PI3 (space group P-31m) by r²SCAN+rVV10 → calculated lowest direct bandgap including spin-orbit interaction 1.71 eV
RbLiMo3O10 (space group Pnma) by r²SCAN → electron effective mass me* along the b direction 0.84 m_0
C4H6PtS6 (space group P2_1/c, no. 14) by r²SCAN+rVV10 shifted to the HSE06 gap → refractive index n (λ → ∞) 2.26, optical permittivity ε_opt 5.13, refractive index at 589 nm 2.53, Δn (long-wavelength limit) 0.604, Δn(589 nm) 0.922, photon energy hν at the 1 per micron onset of direct absorption 1.93 eV
CoCrFe4 (space group P4/mmm, no. 123) by r²SCAN → R at λ = 450 nm 58 %, R at λ = 550 nm 54 %, R at λ = 633 nm 55 %, R at λ = 650 nm 56 %
Au4CaInY2 (space group R-3m, no. 166) by r²SCAN → elastic stiffness constant C11 127 GPa, elastic stiffness constant C12 71.1 GPa, elastic stiffness constant C13 61.7 GPa, elastic stiffness constant C33 125 GPa, elastic stiffness constant C44 22.5 GPa, elastic stiffness constant C14 -1.2 GPa
Mo2TaTe6 (space group C2/m, no. 12) by r²SCAN+rVV10 → average QTAIM charge of Ta 1.13 e, average QTAIM charge of Mo 0.64 e, average QTAIM charge of Te -0.40 e
Chevrel phase HoMo6Se8 by r²SCAN → wavelength at the reflectance minimum 400 nm, reflectivity at the dip wavelength 41 %
Cs3PaPb2Te6 (space group C2/m, no. 12) by r²SCAN+rVV10 → energy separation between the two highest valence bands 0.15 eV